First-principles data

Cs₃AgAl₄O₈ in P1̄
functional: DD-RSH-CAM with spin-orbit coupling
calculated excess of the least direct gap over the band gap by DD-RSH-CAM: 0.09 eV

SrSb2Te8Se2 in C2221
functional: HSEsol
energy of formation: -0.28 eV per atom

vacancy-ordered double perovskite Cs₂SnCl₆
functional: DFT (r2SCAN)
net moment: 0.00 μB per atom

Ba₂Zn₂TiN₄ in P4₂/mcm
functional: TASK
calculated band gap: 2.18 eV

VOs₇ in P6̄m2
functional: DFT (r2SCAN)
remark: the magnetic order is undecided
largest atomic moment: 1.10 μB
magnetisation: 0.00 T
size of the spin polarisation at Fermi level: 0.00 %
lead of parallel spins over the best other order: -0.6 meV per magnetic atom

LiLuTi₂O₆ in Pmc2₁
functional: hybrid DFT (HSE06)
calculated band gap: 4.96 eV

ScTi₄N₄ in I4/m, spin-orbit: if heavy
functional: r²SCAN with the coupling to phonons
Sommerfeld coefficient γ in r2SCAN, with any correction for spin-orbit coupling: 9.02 mJ/(mol K²)

Nb₂MoSiTe₆ in Pnma
functional: hybrid DFT (HSE06)
calculated least direct gap: 0.90 eV